Within DFT (r2SCAN), Nb₅Co₄Ge (C2/m) is found to have a volume of 14 Å³ per atom.

neodymium ferrite perovskite was studied in r2SCAN+U (remark: 4f moments left out), where its largest atomic moment equals 3.93 μB, its magnetisation equals 0.00 T and its lead of parallel spins over the best other order equals -228 meV per magnetic atom. In experiments on it, the ordered moment is 4.57 μB (for Fe, 43 K) and the saturation magnetisation is 0.0062 T (orthoferrite, weak net moment).

Hf₂NbFe (P3m1) was studied in DFT (r2SCAN), where its density equals 11.52 g/cm³, its energy above competing phases equals 46 meV/atom, its cohesive energy equals 6.01 eV/atom and its states at Fermi level equals 0.74 per eV per atom.

Cu₃ZnO₄ (P1̄) was studied in DFT (r2SCAN), where its formation energy equals -0.9 eV per atom.